Calculated properties

[GGA-PBE] cubic caesium lead fluoride (Pm-3m): electron band mass = 0.44 mₑ